Simulation summary

Formula  Symmetry  Theory  Volume [Å³/atom]
Cu$_{2}$CdGeSe$_{3}$Te  #8  PBEsol  23.9
ZnGaAlS$_{4}$  #82  PBEsol  20.3
ordered In$_{0.8}$Ga$_{0.2}$P  #82  r2SCAN  24.5
V4FeAl2O  P-3m1  r2SCAN  12.1